{"compound": "Ti3C2Si", "space_group": "P6_3/mmc, #194", "system": "neutral carbon monovacancy (VC), periodic cell with 48 atoms", "method": "r2SCAN meta-GGA", "density of states within about 0.4 eV of the Fermi level [states/eV per atom]": 0.330}
{"compound": "In2GaAlAs4", "space_group": "Cm", "system": "(010) surface, 6.2 Å film", "method": "HSE06@PBE", "computed smallest direct gap [eV]": 1.196}